Calculated properties

We ran r2SCAN+rVV10 on Cs2ScAgF6(110) surface in Fm-3m (film 12.6 angstroms in thickness) and found that its surface energy is 0.49 J/m2.